Simulation summary

Formula  Case  Method  Remark  Result
NF3 adsorbed on the hydroxylated anatase TiO2 (001) surface (4.7 terminal OH nm⁻²)  molecularly adsorbed at 0.78 per nm²  rev-vdW-DF2//r2SCAN+rVV10  not checked against measurements; the real surface's reconstruction is left out; at best metastable, as a reacted form is lower in r2SCAN+rVV10  E_slab+ads − E_slab − E_ads,free -0.18 eV
HCOOH adsorbed on the α-cristobalite SiO2 (101) surface (4.9 single silanols nm⁻²)  molecularly adsorbed at 0.61 per nm²  HSE06-D3//r2SCAN+rVV10  the same calculation in r2SCAN+rVV10 missed its lab check  E_slab+ads − E_slab − E_ads,free -0.85 eV
imidazole adsorbed on β-Si3N4(0001) with 6.0 NH2 and 6.0 NH per nm²  molecularly adsorbed at 0.67 per nm²  HSE06-D3//r2SCAN+rVV10  not checked against measurements  E_slab+ads − E_slab − E_ads,free -0.64 eV
RuCp2 adsorbed on amorphous Al2O3 with 7.2 OH per nm²  molecularly adsorbed at 0.90 per nm²  r2SCAN+rVV10  not checked against measurements; one small patch, and a learned potential made the glass; the surface is metastable, as it has a lower form  E_slab+ads − E_slab − E_ads,free -0.87 eV
cyclo[CH2CH2CH2CHCH] adsorbed on Ru(10-15)  -  r2SCAN+rVV10//rev-vdW-DF2  the same calculation in rev-vdW-DF2 missed its lab check  chemisorption or physisorption energy (negative if bound) -2.29 eV; formation energy relative to CH4(g) and H2(g) 3.13 eV
CF2/monoclinic ZrO2(-111) adsorption system, bare surface  molecularly adsorbed at 0.75 per nm²  RPA+rSE@PBEsol//r2SCAN+rVV10  not checked against measurements; partly dissociated, with a bond stretched by over 18%; at best metastable, as a reacted form is lower in r2SCAN+rVV10; a bond of the surface opens  E_slab+ads − E_slab − E_ads,free -1.69 eV
HNMe2 adsorbed on Si(100)-(2×1), with one H on each dimer atom  molecularly adsorbed at 0.85 per nm²  rev-vdW-DF2//r2SCAN+rVV10  not checked against measurements  E_slab+ads − E_slab − E_ads,free -0.30 eV
hexafluoroacetylacetone (enol) adsorbed on hydroxylated monoclinic HfO2(-111), with 2.3 terminal OH and 2.3 bridging OH per nm²  molecularly adsorbed at 0.76 per nm²  ωB97M-V//r2SCAN+rVV10  not checked against measurements; at best metastable, as a reacted form is lower in r2SCAN+rVV10; a bond of the surface opens  E_slab+ads − E_slab − E_ads,free -1.99 eV
Ir(acac)(CO)2 adsorbed on Ir(111) precovered with 3.7 NH per nm²  1.61 nm² cell, acac: acetylacetonate  RPBE//rev-vdW-DF2  the same calculation in rev-vdW-DF2 missed its lab check on clean surfaces; the layer rearranges into a higher form than its reference, and a lower one may exist; the search may have missed a lower arrangement of the layer  chemisorption or physisorption energy (negative if bound) -0.32 eV; adsorption energy difference from the bare surface (positive if weaker) 0.64 eV
CH2CHOH adsorbed on the Mo(110) surface  -  r2SCAN+rVV10//rev-vdW-DF2  the same calculation in rev-vdW-DF2 missed its lab check  chemisorption or physisorption energy (negative if bound) -2.09 eV; reaction energy to form it from the gases CH4, H2O and H2 1.19 eV
BF3 adsorbed on the Rh(211) surface  -  optB88-vdW//rev-vdW-DF2  the same calculation in rev-vdW-DF2 missed its lab check  chemisorption or physisorption energy (negative if bound) -0.33 eV; reaction energy to form it from the gases HF, BH3 and H2 -4.56 eV
AlMe2F adsorbed on bare Cu(111)  coverage 1.14 per nm², intact  vdW-DF2  the same calculation in r2SCAN+rVV10 missed its lab check; counts from the monomer, though the vapour can be largely dimers  E_slab+ads − E_slab − E_ads,free -0.45 eV